Formula & Symmetry & System & Functional & Formation enthalpy [eV per atom] \\
\hline
Th-Pt compound ThPt₂ & Imma, #74 & non-spin-polarized & DFT (PBE) & -1.1 \\